Calculations on Sr$_{5}$CaMg$_{2}$Ag$_{4}$ (I4/mmm, #139) with SevenNet-l3i5 (machine-learned potential) (remark: without LO-TO splitting) yield a maximum zone-center phonon frequency (no LO-TO splitting) of 146 1/cm.